Calculated properties

Si: the Si(001) surface with 1 B, 2 Cl and 1 H added, structure abcf92; PBEsol; energy change from the start 0.12 eV
HfO2: monoclinic HfO2 with 4 O added, structure a3a176; PBEsol; energy change from the start -0.33 eV